Computed values

* Nb segregant at the N-terminated Cu(111)/TiN(111) coincidence interface, solute coverage 1 atom per 0.66 nm², 4:3 coincidence cell, 30° rotation, TiN strained -2.4% and -2.4%: RPBE (remark: the same calculation in r2SCAN missed its lab check; an idealized interface, with no sites tried inside the TiN; may depend strongly on the coverage; the two sides sheared, so it depends on the coverage) change in Griffith work of interfacial separation per solute atom (Rice-Wang, negative if embrittling), solute on the copper fracture surface 2.50 eV
* vanadium at the coincidence interface joining Ru(0001) to β-Si$_{3}$N$_{4}$(0001), solute coverage 1 atom per 1.58 nm², 25:3 coincidence cell, 30° rotation, Si$_{3}$N$_{4}$ strained 2.6% and 2.6%: PBEsol (remark: the same calculation in r2SCAN missed its lab check; an idealized interface, with no sites tried inside the Si3N4; the fracture surfaces are metastable) change in Griffith work of interfacial separation per solute atom (Rice-Wang, negative if embrittling), solute on the ruthenium fracture surface 0.08 eV